We ran r2SCAN on HHfTc (#123) and found that its formation energy is -0.42 eV atom⁻¹.
We ran r2SCAN+rVV10 on S2Sn (#166) and found that its formation energy is -0.52 eV atom⁻¹. Experiment gives S2Sn (P-3m1) a formation enthalpy of -36.7 kcal/mol (298 K).